Relaxed structures from a DFT study of these cases:
- atomic P on the stepped Rh(211) surface; 1.4 P atoms/nm²
- subsurface interstitial P under the stepped Rh(211) surface; 1.4 P atoms/nm²
- inward diffusion of P at the stepped Rh(211) surface; 1.4 P atoms/nm²
- outward diffusion of P at the stepped Rh(211) surface; 1.4 P atoms/nm²
- the transition state for diffusion of P into the stepped Rh(211) surface; 1.4 P atoms/nm²

They can include metastable forms, forms that only their symmetry keeps from distorting, and reference structures, such as a clean host or a free molecule. Many lattices were held, and may come from another functional. Learned potentials proposed many of the starting structures, and made any amorphous part.

A slab (1 P and 56 Rh atoms), relaxed in rev-vdW-DF2 with the first 16 atoms held:
57
Lattice="8.5123 0 0 -1.7025 8.3403 0 0 0 23.6" pbc="T T F"
Rh 4.256 1.738 5.5
Rh 5.959 3.823 5.5
Rh -0.851 5.908 5.5
Rh 0.851 7.993 5.5
Rh 6.81 1.39 6.277
Rh 0 3.475 6.277
Rh 1.702 5.56 6.277
Rh 3.405 7.645 6.277
Rh 0.851 1.042 7.054
Rh 2.554 3.128 7.054
Rh 4.256 5.213 7.054
Rh 5.959 7.298 7.054
Rh 3.405 0.695 7.831
Rh 5.107 2.78 7.831
Rh 6.81 4.865 7.831
Rh 0 6.95 7.831
Rh 5.974 0.335 8.579
Rh 7.678 2.418 8.579
Rh 0.864 4.507 8.579
Rh 2.571 6.589 8.579
Rh 1.717 2.081 9.363
Rh 3.412 4.157 9.363
Rh 5.116 6.244 9.373
Rh -1.69 8.334 9.373
Rh 4.265 1.731 10.145
Rh 5.969 3.813 10.145
Rh 0.863 7.984 10.145
Rh -0.841 5.899 10.15
Rh 6.816 1.386 10.908
Rh 0.006 3.475 10.904
Rh 1.704 5.554 10.904
Rh 3.41 7.64 10.908
Rh 0.859 1.058 11.668
Rh 2.555 3.127 11.694
Rh 4.242 5.202 11.668
Rh 5.961 7.296 11.674
Rh 3.396 0.7 12.46
Rh 5.101 2.787 12.46
Rh 6.802 4.877 12.471
Rh -0.013 6.956 12.471
Rh 5.972 0.336 13.212
Rh 7.677 2.421 13.224
Rh 0.852 4.517 13.232
Rh 2.568 6.589 13.224
Rh 0.051 0.015 14.025
Rh 5.102 6.202 14.025
Rh 1.726 2.081 14.058
Rh 3.413 4.148 14.059
Rh 5.96 3.794 14.748
Rh 0.879 7.997 14.748
Rh 4.277 1.721 14.757
Rh -0.886 5.936 14.874
Rh 6.834 1.381 15.499
Rh -0.037 3.506 15.458
Rh 1.665 5.59 15.458
Rh 3.419 7.624 15.499
P 5.788 7.437 15.865

A slab (1 P and 56 Rh atoms), relaxed in rev-vdW-DF2 with the first 16 atoms held:
57
Lattice="8.5123 0 0 -1.7025 8.3403 0 0 0 23.6" pbc="T T F"
Rh 4.256 1.738 5.5
Rh 5.959 3.823 5.5
Rh -0.851 5.908 5.5
Rh 0.851 7.993 5.5
Rh 6.81 1.39 6.277
Rh 0 3.475 6.277
Rh 1.702 5.56 6.277
Rh 3.405 7.645 6.277
Rh 0.851 1.042 7.054
Rh 2.554 3.128 7.054
Rh 4.256 5.213 7.054
Rh 5.959 7.298 7.054
Rh 3.405 0.695 7.831
Rh 5.107 2.78 7.831
Rh 6.81 4.865 7.831
Rh 0 6.95 7.831
Rh 5.975 0.334 8.583
Rh 7.68 2.415 8.58
Rh 0.87 4.502 8.579
Rh 2.574 6.588 8.58
Rh 1.713 2.076 9.381
Rh 3.416 4.162 9.381
Rh 5.116 6.251 9.377
Rh -1.696 8.333 9.377
Rh 4.261 1.734 10.137
Rh 5.973 3.831 10.117
Rh -0.846 5.904 10.145
Rh 0.846 7.977 10.117
Rh 6.808 1.385 10.911
Rh 0.003 3.471 10.906
Rh 1.707 5.558 10.906
Rh 3.41 7.648 10.911
Rh 0.843 1.036 11.691
Rh 2.547 3.133 11.696
Rh 4.261 5.222 11.691
Rh 5.973 7.286 11.706
Rh 3.408 0.678 12.464
Rh 5.124 2.781 12.464
Rh 6.801 4.855 12.451
Rh 0.008 6.961 12.451
Rh 7.66 2.419 13.216
Rh 0.854 4.515 13.215
Rh 2.567 6.606 13.216
Rh 5.991 0.321 13.254
Rh 1.648 2.062 14.098
Rh 3.417 4.228 14.098
Rh 5.146 6.237 14.066
Rh -1.677 8.307 14.066
P 3.922 2.01 14.284
Rh 5.989 3.801 14.794
Rh -0.84 5.898 14.755
Rh 0.879 7.967 14.794
Rh 6.92 1.405 15.485
Rh -0.018 3.511 15.476
Rh 1.664 5.571 15.476
Rh 3.413 7.535 15.485
Rh 4.523 1.52 16.253

A slab (1 P and 56 Rh atoms), relaxed in rev-vdW-DF2 with the first 16 atoms held:
57
Lattice="8.5123 0 0 -1.7025 8.3403 0 0 0 23.6" pbc="T T F"
Rh 4.256 1.738 5.5
Rh 5.959 3.823 5.5
Rh -0.851 5.908 5.5
Rh 0.851 7.993 5.5
Rh 6.81 1.39 6.277
Rh 0 3.475 6.277
Rh 1.702 5.56 6.277
Rh 3.405 7.645 6.277
Rh 0.851 1.042 7.054
Rh 2.554 3.128 7.054
Rh 4.256 5.213 7.054
Rh 5.959 7.298 7.054
Rh 3.405 0.695 7.831
Rh 5.107 2.78 7.831
Rh 6.81 4.865 7.831
Rh 0 6.95 7.831
Rh 5.972 0.339 8.579
Rh 7.679 2.419 8.579
Rh 0.868 4.502 8.581
Rh 2.567 6.589 8.583
Rh 5.127 6.262 9.343
Rh 1.708 2.077 9.371
Rh 3.413 4.161 9.373
Rh -1.693 8.333 9.367
Rh 5.971 3.812 10.137
Rh -0.848 5.901 10.145
Rh 0.858 7.991 10.149
Rh 4.26 1.736 10.156
Rh 6.822 1.38 10.904
Rh 0.001 3.469 10.91
Rh 1.693 5.553 10.913
Rh 3.409 7.644 10.903
Rh 4.266 5.232 11.641
Rh 0.857 1.051 11.69
Rh 2.552 3.143 11.746
Rh 5.969 7.301 11.679
Rh 3.393 0.692 12.465
Rh 5.085 2.77 12.489
Rh 6.802 4.862 12.468
Rh -0.017 6.953 12.463
Rh 5.986 0.312 13.209
Rh 7.656 2.423 13.226
Rh 0.836 4.499 13.227
Rh 2.561 6.543 13.248
P 3.778 4.38 13.751
Rh 0.023 0.013 14.056
Rh 1.683 2.044 14.075
Rh 5.135 6.282 14.087
Rh 4.274 1.607 14.809
Rh 5.909 3.808 14.821
Rh -0.884 5.894 14.758
Rh 0.822 7.991 14.751
Rh 6.788 1.404 15.456
Rh 0.012 3.487 15.478
Rh 1.567 5.655 15.49
Rh 3.36 7.643 15.472
Rh 2.991 3.615 15.637

A slab (1 P and 56 Rh atoms), relaxed in rev-vdW-DF2 with the first 16 atoms held:
57
Lattice="8.5123 0 0 -1.7025 8.3403 0 0 0 23.6" pbc="T T F"
Rh 4.256 1.738 5.5
Rh 5.959 3.823 5.5
Rh -0.851 5.908 5.5
Rh 0.851 7.993 5.5
Rh 6.81 1.39 6.277
Rh 0 3.475 6.277
Rh 1.702 5.56 6.277
Rh 3.405 7.645 6.277
Rh 0.851 1.042 7.054
Rh 2.554 3.128 7.054
Rh 4.256 5.213 7.054
Rh 5.959 7.298 7.054
Rh 3.405 0.695 7.831
Rh 5.107 2.78 7.831
Rh 6.81 4.865 7.831
Rh 0 6.95 7.831
Rh 5.972 0.336 8.584
Rh 7.676 2.418 8.578
Rh 0.873 4.504 8.578
Rh 2.575 6.59 8.581
Rh 1.712 2.077 9.373
Rh 3.419 4.161 9.38
Rh 5.114 6.241 9.373
Rh -1.699 8.327 9.364
Rh 5.967 3.821 10.139
Rh -0.846 5.892 10.133
Rh 0.851 7.981 10.126
Rh 4.264 1.732 10.162
Rh 6.811 1.39 10.899
Rh -0.003 3.48 10.902
Rh 1.708 5.561 10.898
Rh 3.409 7.639 10.9
Rh 0.844 1.034 11.67
Rh 2.546 3.133 11.693
Rh 4.253 5.204 11.719
Rh 5.974 7.277 11.678
Rh 0.001 6.959 12.439
Rh 3.383 0.691 12.468
Rh 5.07 2.768 12.528
Rh 6.794 4.871 12.461
Rh 5.983 0.309 13.188
Rh 7.684 2.439 13.208
Rh 0.855 4.543 13.212
Rh 2.573 6.598 13.247
Rh 1.631 2.084 13.958
Rh -1.684 8.304 14.015
Rh 3.38 4.16 14.096
Rh 5.111 6.256 14.07
P 4.987 1.771 14.712
Rh -0.819 5.949 14.748
Rh 5.991 3.882 14.808
Rh 0.824 8.018 14.769
Rh 7.04 1.407 15.548
Rh 0.044 3.545 15.468
Rh 1.67 5.607 15.483
Rh 3.322 7.814 15.477
Rh 3.206 1.992 15.878

A slab (1 P and 56 Rh atoms), relaxed in rev-vdW-DF2 with the first 16 atoms held:
57
Lattice="8.5123 0 0 -1.7025 8.3403 0 0 0 23.6" pbc="T T F"
Rh 4.256 1.738 5.5
Rh 5.959 3.823 5.5
Rh -0.851 5.908 5.5
Rh 0.851 7.993 5.5
Rh 6.81 1.39 6.277
Rh 0 3.475 6.277
Rh 1.702 5.56 6.277
Rh 3.405 7.645 6.277
Rh 0.851 1.042 7.054
Rh 2.554 3.128 7.054
Rh 4.256 5.213 7.054
Rh 5.959 7.298 7.054
Rh 3.405 0.695 7.831
Rh 5.107 2.78 7.831
Rh 6.81 4.865 7.831
Rh 0 6.95 7.831
Rh 5.961 0.345 8.58
Rh 7.676 2.433 8.584
Rh 0.874 4.499 8.602
Rh 2.556 6.588 8.584
Rh 0.055 0.016 9.346
Rh 5.102 6.198 9.346
Rh 1.711 2.082 9.388
Rh 3.409 4.162 9.388
Rh 4.25 1.742 10.16
Rh 5.961 3.829 10.16
Rh -0.843 5.901 10.187
Rh 0.846 7.989 10.16
Rh 0.024 3.453 10.94
Rh 1.729 5.541 10.94
Rh 6.808 1.425 10.951
Rh 3.371 7.64 10.951
P 5.7 7.51 11.074
Rh 2.558 3.124 11.711
Rh 0.821 0.951 11.778
Rh 4.339 5.26 11.778
Rh 3.381 0.706 12.482
Rh 5.092 2.801 12.482
Rh 6.865 4.77 12.489
Rh 0.104 6.915 12.49
Rh 6.126 7.159 13.178
Rh 5.88 0.411 13.311
Rh 7.699 2.377 13.297
Rh 0.885 4.49 13.262
Rh 2.615 6.576 13.297
Rh 1.719 2.072 14.103
Rh 3.421 4.156 14.103
Rh 4.226 1.762 14.791
Rh 5.954 3.778 14.799
Rh 0.893 8.006 14.8
Rh -0.848 5.905 14.87
Rh 0.154 0.215 15.022
Rh 4.928 6.06 15.024
Rh -0.024 3.502 15.509
Rh 1.672 5.578 15.509
Rh 6.676 1.462 15.627
Rh 3.308 7.762 15.627

A slab (1 P and 56 Rh atoms), relaxed in rev-vdW-DF2 with the first 16 atoms held:
57
Lattice="8.5123 0 0 -1.7025 8.3403 0 0 0 23.6" pbc="T T F"
Rh 4.256 1.738 5.5
Rh 5.959 3.823 5.5
Rh -0.851 5.908 5.5
Rh 0.851 7.993 5.5
Rh 6.81 1.39 6.277
Rh 0 3.475 6.277
Rh 1.702 5.56 6.277
Rh 3.405 7.645 6.277
Rh 0.851 1.042 7.054
Rh 2.554 3.128 7.054
Rh 4.256 5.213 7.054
Rh 5.959 7.298 7.054
Rh 3.405 0.695 7.831
Rh 5.107 2.78 7.831
Rh 6.81 4.865 7.831
Rh 0 6.95 7.831
Rh 2.5 6.646 8.501
Rh 5.985 0.358 8.611
Rh 7.674 2.422 8.614
Rh 0.846 4.49 8.611
Rh 3.395 3.967 9.319
Rh 5.304 6.305 9.319
Rh 0.026 0.029 9.429
Rh 1.679 2.054 9.429
Rh 4.255 1.732 10.191
Rh 5.958 3.823 10.222
Rh -0.847 5.91 10.191
Rh 0.845 7.998 10.205
P 3.468 5.856 10.34
Rh 6.856 1.404 10.987
Rh -0.004 3.427 10.986
Rh 1.492 5.502 11.109
Rh 3.419 7.863 11.109
Rh 0.854 1.04 11.797
Rh 2.571 3.109 11.812
Rh 5.98 7.285 11.812
Rh 4.384 5.109 12.145
Rh 3.366 0.708 12.58
Rh 5.128 2.713 12.553
Rh 6.88 4.858 12.553
Rh -0.021 6.985 12.58
Rh 7.696 2.404 13.34
Rh 6.016 0.33 13.383
Rh 0.88 4.465 13.383
Rh 2.564 6.594 13.379
Rh 1.718 2.062 14.199
Rh -1.676 8.33 14.199
Rh 3.403 4.12 14.337
Rh 5.156 6.268 14.337
Rh 5.982 3.804 14.846
Rh 4.266 1.716 14.872
Rh -0.828 5.902 14.872
Rh 0.855 7.99 14.87
Rh 6.781 1.422 15.6
Rh -0.037 3.497 15.6
Rh 1.669 5.585 15.604
Rh 3.374 7.673 15.604

A slab (1 P and 56 Rh atoms), relaxed in rev-vdW-DF2 with the first 16 atoms held:
57
Lattice="8.5123 0 0 -1.7025 8.3403 0 0 0 23.6" pbc="T T F"
Rh 4.256 1.738 5.5
Rh 5.959 3.823 5.5
Rh -0.851 5.908 5.5
Rh 0.851 7.993 5.5
Rh 6.81 1.39 6.277
Rh 0 3.475 6.277
Rh 1.702 5.56 6.277
Rh 3.405 7.645 6.277
Rh 0.851 1.042 7.054
Rh 2.554 3.128 7.054
Rh 4.256 5.213 7.054
Rh 5.959 7.298 7.054
Rh 3.405 0.695 7.831
Rh 5.107 2.78 7.831
Rh 6.81 4.865 7.831
Rh 0 6.95 7.831
Rh 5.981 0.355 8.554
Rh 7.677 2.42 8.594
Rh 0.849 4.494 8.554
Rh 2.582 6.58 8.564
Rh 1.703 2.104 9.4
Rh 3.446 4.152 9.374
Rh 5.134 6.219 9.374
Rh 6.792 8.336 9.4
Rh 0.776 8.054 10.034
Rh 4.273 1.753 10.167
Rh 5.97 3.813 10.173
Rh -0.863 5.888 10.167
Rh 1.702 5.357 10.84
Rh 3.604 7.687 10.84
Rh 6.829 1.415 10.959
Rh -0.021 3.452 10.959
Rh 2.557 3.129 11.748
Rh 5.958 7.294 11.748
Rh 0.845 1.048 11.771
Rh 4.271 5.2 11.763
P 1.739 7.268 11.846
Rh 5.132 2.799 12.517
Rh 6.797 4.837 12.517
Rh 3.393 0.909 12.694
Rh -0.212 6.919 12.694
Rh 5.985 0.326 13.323
Rh 7.676 2.42 13.294
Rh 0.877 4.496 13.323
Rh 2.701 6.482 13.619
Rh -0.003 0.022 14.212
Rh 1.68 2.084 14.212
Rh 3.44 4.09 14.162
Rh 5.193 6.237 14.161
Rh 5.975 3.809 14.839
Rh 4.304 1.749 14.93
Rh -0.853 5.859 14.93
Rh 0.871 7.976 14.936
Rh 6.815 1.43 15.579
Rh -0.038 3.463 15.579
Rh 1.633 5.501 15.659
Rh 3.449 7.725 15.659

A slab (1 P and 56 Rh atoms), relaxed in rev-vdW-DF2 with the first 16 atoms held:
57
Lattice="8.5123 0 0 -1.7025 8.3403 0 0 0 23.6" pbc="T T F"
Rh 4.256 1.738 5.5
Rh 5.959 3.823 5.5
Rh -0.851 5.908 5.5
Rh 0.851 7.993 5.5
Rh 6.81 1.39 6.277
Rh 0 3.475 6.277
Rh 1.702 5.56 6.277
Rh 3.405 7.645 6.277
Rh 0.851 1.042 7.054
Rh 2.554 3.128 7.054
Rh 4.256 5.213 7.054
Rh 5.959 7.298 7.054
Rh 3.405 0.695 7.831
Rh 5.107 2.78 7.831
Rh 6.81 4.865 7.831
Rh 0 6.95 7.831
Rh 5.979 0.334 8.581
Rh 7.68 2.42 8.581
Rh 0.875 4.499 8.584
Rh 2.573 6.588 8.585
Rh 1.719 2.078 9.386
Rh 3.409 4.137 9.402
Rh 5.115 6.244 9.361
Rh -1.697 8.332 9.375
Rh 4.256 1.735 10.135
Rh 5.968 3.82 10.136
Rh -0.844 5.906 10.149
Rh 0.86 7.99 10.144
Rh 6.809 1.399 10.905
Rh 0.017 3.466 10.897
Rh 1.724 5.552 10.904
Rh 3.418 7.652 10.901
Rh 0.856 1.06 11.67
Rh 4.279 5.23 11.687
Rh 5.97 7.328 11.703
P 2.706 3.365 12.008
Rh 3.39 0.74 12.438
Rh 5.069 2.807 12.449
Rh 6.815 4.879 12.46
Rh -0.005 6.967 12.461
Rh 5.962 0.359 13.214
Rh 7.681 2.438 13.198
Rh 0.895 4.51 13.192
Rh 2.56 6.63 13.218
Rh 1.739 2.119 13.988
Rh 6.809 8.33 14.044
Rh 3.443 4.224 14.138
Rh 5.139 6.266 14.079
Rh 5.991 3.841 14.748
Rh -0.844 5.917 14.748
Rh 4.271 1.752 14.761
Rh 0.846 8.024 14.79
Rh 3.372 7.689 15.45
Rh 6.811 1.412 15.467
Rh 0.019 3.507 15.469
Rh 1.657 5.625 15.464
Rh 0.79 1.139 16.158

A slab (1 P and 56 Rh atoms), relaxed in rev-vdW-DF2 with the first 16 atoms held:
57
Lattice="8.5123 0 0 -1.7025 8.3403 0 0 0 23.6" pbc="T T F"
Rh 4.256 1.738 5.5
Rh 5.959 3.823 5.5
Rh -0.851 5.908 5.5
Rh 0.851 7.993 5.5
Rh 6.81 1.39 6.277
Rh 0 3.475 6.277
Rh 1.702 5.56 6.277
Rh 3.405 7.645 6.277
Rh 0.851 1.042 7.054
Rh 2.554 3.128 7.054
Rh 4.256 5.213 7.054
Rh 5.959 7.298 7.054
Rh 3.405 0.695 7.831
Rh 5.107 2.78 7.831
Rh 6.81 4.865 7.831
Rh 0 6.95 7.831
Rh 5.934 0.333 8.609
Rh 7.67 2.46 8.609
Rh 0.908 4.488 8.59
Rh 2.595 6.554 8.59
Rh 8.416 0.079 9.216
Rh 1.715 2.083 9.426
Rh 3.428 4.151 9.407
Rh 5.112 6.243 9.426
Rh -0.83 5.699 10.103
Rh 1.06 8.014 10.103
Rh 4.285 1.754 10.197
Rh 5.949 3.791 10.197
Rh 6.826 1.376 10.99
Rh 0.02 3.455 10.992
Rh 1.74 5.53 10.989
Rh 3.429 7.63 10.992
P -0.877 7.667 11.016
Rh 2.608 3.132 11.773
Rh 4.263 5.158 11.773
Rh 0.88 1.246 11.986
Rh 5.765 7.229 11.986
Rh 5.109 2.779 12.544
Rh 3.423 0.699 12.566
Rh 6.81 4.846 12.566
Rh 0.114 6.857 12.769
Rh 0.905 4.447 13.33
Rh 2.634 6.564 13.33
Rh 5.944 0.378 13.373
Rh 7.628 2.441 13.373
Rh 3.437 4.145 14.181
Rh 1.754 2.085 14.312
Rh 5.118 6.205 14.312
Rh -1.684 8.325 14.288
Rh 4.272 1.739 14.888
Rh 5.96 3.807 14.888
Rh -0.858 5.866 14.919
Rh 0.89 8.008 14.919
Rh 6.776 1.417 15.608
Rh -0.015 3.485 15.599
Rh 1.695 5.567 15.567
Rh 3.392 7.658 15.599

A slab (1 P and 56 Rh atoms), relaxed in rev-vdW-DF2 with the first 16 atoms held:
57
Lattice="8.5123 0 0 -1.7025 8.3403 0 0 0 23.6" pbc="T T F"
Rh 4.256 1.738 5.5
Rh 5.959 3.823 5.5
Rh -0.851 5.908 5.5
Rh 0.851 7.993 5.5
Rh 6.81 1.39 6.277
Rh 0 3.475 6.277
Rh 1.702 5.56 6.277
Rh 3.405 7.645 6.277
Rh 0.851 1.042 7.054
Rh 2.554 3.128 7.054
Rh 4.256 5.213 7.054
Rh 5.959 7.298 7.054
Rh 3.405 0.695 7.831
Rh 5.107 2.78 7.831
Rh 6.81 4.865 7.831
Rh 0 6.95 7.831
Rh 5.979 0.325 8.592
Rh 7.687 2.417 8.592
Rh 0.877 4.502 8.584
Rh 2.574 6.58 8.584
Rh 1.719 2.091 9.382
Rh 3.424 4.155 9.389
Rh 5.105 6.238 9.382
Rh -1.701 8.339 9.384
Rh -0.852 5.838 10.117
Rh 0.919 8.007 10.116
Rh 4.268 1.734 10.159
Rh 5.964 3.812 10.159
Rh 6.8 1.398 10.918
Rh 0.004 3.48 10.92
Rh 1.722 5.544 10.947
Rh 3.401 7.641 10.921
Rh 2.585 3.1 11.729
Rh 4.289 5.187 11.729
Rh 0.844 1.089 11.757
P -0.304 7.2 11.814
Rh 5.912 7.295 11.757
Rh 5.106 2.781 12.48
Rh 3.372 0.599 12.562
Rh 6.898 4.916 12.562
Rh 0.927 4.393 13.243
Rh 2.69 6.553 13.243
Rh 5.966 0.342 13.261
Rh 7.667 2.426 13.261
Rh 0.21 6.778 13.858
Rh 1.724 2.066 14.122
Rh 3.437 4.144 14.095
Rh 5.13 6.238 14.122
Rh 8.466 0.037 14.197
Rh 4.279 1.734 14.804
Rh 5.967 3.8 14.804
Rh 6.794 1.402 15.519
Rh -0.075 3.585 15.5
Rh 3.282 7.696 15.5
Rh 2.489 0.06 15.604
Rh 1.676 5.581 15.553
Rh 7.248 5.889 15.605

A slab (1 P and 56 Rh atoms), relaxed in rev-vdW-DF2 with the first 16 atoms held:
57
Lattice="8.5123 0 0 -1.7025 8.3403 0 0 0 23.6" pbc="T T F"
Rh 4.256 1.738 5.5
Rh 5.959 3.823 5.5
Rh -0.851 5.908 5.5
Rh 0.851 7.993 5.5
Rh 6.81 1.39 6.277
Rh 0 3.475 6.277
Rh 1.702 5.56 6.277
Rh 3.405 7.645 6.277
Rh 0.851 1.042 7.054
Rh 2.554 3.128 7.054
Rh 4.256 5.213 7.054
Rh 5.959 7.298 7.054
Rh 3.405 0.695 7.831
Rh 5.107 2.78 7.831
Rh 6.81 4.865 7.831
Rh 0 6.95 7.831
Rh 5.98 0.33 8.584
Rh 7.682 2.416 8.581
Rh 0.868 4.503 8.585
Rh 2.574 6.585 8.582
Rh 1.713 2.081 9.367
Rh 3.41 4.16 9.367
Rh 5.128 6.25 9.393
Rh -1.695 8.323 9.393
Rh 4.263 1.732 10.146
Rh 5.961 3.818 10.143
Rh -0.852 5.908 10.134
Rh 0.856 7.991 10.144
Rh 6.823 1.383 10.896
Rh 0.007 3.476 10.905
Rh 1.702 5.552 10.905
Rh 3.419 7.634 10.899
Rh 0.83 1.037 11.696
Rh 2.557 3.122 11.689
Rh 4.256 5.23 11.698
P 5.975 7.237 12.049
Rh 6.784 4.901 12.444
Rh -0.043 6.966 12.443
Rh 3.403 0.7 12.463
Rh 5.101 2.779 12.463
Rh 6.009 0.307 13.17
Rh 7.668 2.433 13.214
Rh 0.852 4.515 13.219
Rh 2.552 6.594 13.214
Rh 0.028 0.021 14.068
Rh 1.724 2.078 14.066
Rh 3.411 4.144 14.071
Rh 5.081 6.212 14.088
Rh 4.25 1.734 14.737
Rh 5.956 3.789 14.757
Rh -0.861 5.911 14.814
Rh 0.874 7.997 14.757
Rh -0.036 3.499 15.447
Rh 1.666 5.59 15.447
Rh 6.799 1.397 15.478
Rh 3.39 7.651 15.482
Rh 5.863 7.375 16.211

A slab (1 P and 56 Rh atoms), relaxed in rev-vdW-DF2 with the first 16 atoms held:
57
Lattice="8.5123 0 0 -1.7025 8.3403 0 0 0 23.6" pbc="T T F"
Rh 4.256 1.738 5.5
Rh 5.959 3.823 5.5
Rh -0.851 5.908 5.5
Rh 0.851 7.993 5.5
Rh 6.81 1.39 6.277
Rh 0 3.475 6.277
Rh 1.702 5.56 6.277
Rh 3.405 7.645 6.277
Rh 0.851 1.042 7.054
Rh 2.554 3.128 7.054
Rh 4.256 5.213 7.054
Rh 5.959 7.298 7.054
Rh 3.405 0.695 7.831
Rh 5.107 2.78 7.831
Rh 6.81 4.865 7.831
Rh 0 6.95 7.831
Rh 5.979 0.326 8.592
Rh 7.68 2.417 8.58
Rh 0.862 4.51 8.582
Rh 2.575 6.585 8.582
Rh 1.716 2.084 9.345
Rh 3.416 4.167 9.358
Rh 5.134 6.257 9.397
Rh -1.697 8.32 9.394
Rh 4.267 1.733 10.147
Rh 5.964 3.824 10.149
Rh 0.854 7.984 10.142
Rh -0.865 5.92 10.162
Rh 6.827 1.36 10.898
Rh 0.015 3.469 10.891
Rh 1.706 5.548 10.896
Rh 3.416 7.635 10.901
Rh 0.853 1.04 11.646
Rh 2.561 3.127 11.675
Rh 4.261 5.245 11.711
Rh -0.01 6.946 12.432
Rh 3.379 0.701 12.475
Rh 5.092 2.783 12.456
Rh 6.786 4.908 12.463
Rh 5.969 0.29 13.174
Rh 7.687 2.421 13.179
Rh 0.857 4.514 13.215
Rh 2.532 6.599 13.229
P 5.33 6.556 13.307
Rh 6.793 8.302 13.819
Rh 1.73 2.109 14.035
Rh 3.442 4.184 14.107
Rh 4.248 1.713 14.735
Rh 5.975 3.662 14.761
Rh -0.853 5.886 14.828
Rh 0.77 8.005 14.791
Rh 6.847 1.312 15.449
Rh -0.007 3.467 15.436
Rh 5.058 5.926 15.413
Rh 1.662 5.593 15.458
Rh 3.279 7.692 15.49
Rh 6.625 7.841 16.28

A slab (1 P and 56 Rh atoms), relaxed in rev-vdW-DF2 with the first 16 atoms held:
57
Lattice="8.5123 0 0 -1.7025 8.3403 0 0 0 23.6" pbc="T T F"
Rh 4.256 1.738 5.5
Rh 5.959 3.823 5.5
Rh -0.851 5.908 5.5
Rh 0.851 7.993 5.5
Rh 6.81 1.39 6.277
Rh 0 3.475 6.277
Rh 1.702 5.56 6.277
Rh 3.405 7.645 6.277
Rh 0.851 1.042 7.054
Rh 2.554 3.128 7.054
Rh 4.256 5.213 7.054
Rh 5.959 7.298 7.054
Rh 3.405 0.695 7.831
Rh 5.107 2.78 7.831
Rh 6.81 4.865 7.831
Rh 0 6.95 7.831
Rh 5.974 0.337 8.583
Rh 7.678 2.424 8.58
Rh 0.863 4.503 8.58
Rh 2.567 6.59 8.583
Rh 0.015 0.009 9.349
Rh 3.4 4.153 9.349
Rh 1.71 2.079 9.382
Rh 5.116 6.248 9.358
Rh 5.965 3.819 10.148
Rh -0.846 5.902 10.148
Rh 4.265 1.736 10.152
Rh 0.854 7.984 10.152
Rh 6.82 1.399 10.902
Rh 0.011 3.466 10.916
Rh 1.696 5.548 10.902
Rh 3.401 7.648 10.9
Rh 0.854 1.034 11.706
Rh 2.562 3.127 11.706
Rh 4.248 5.18 11.672
Rh 5.989 7.312 11.672
Rh 3.39 0.707 12.461
Rh 5.102 2.793 12.474
Rh 6.798 4.874 12.511
Rh -0.014 6.952 12.474
Rh 5.974 0.348 13.237
Rh 7.685 2.416 13.23
Rh 0.873 4.497 13.23
Rh 2.556 6.587 13.237
P 4.909 6.417 13.492
Rh 1.726 2.065 14.076
Rh 3.452 4.176 14.146
Rh 6.813 8.293 14.146
Rh 4.254 1.735 14.762
Rh 5.988 3.716 14.818
Rh -0.742 5.9 14.819
Rh 0.853 7.995 14.762
Rh 6.789 1.383 15.49
Rh 0.012 3.465 15.472
Rh 1.705 5.582 15.49
Rh 3.345 7.694 15.501
Rh 5.323 6.078 15.558
